DFT results

compound; space group; theory; density of states within about 0.2 eV of the Fermi energy [states/eV per atom]
LuB2C2; P4/mbm, no. 127; SCAN; 0.155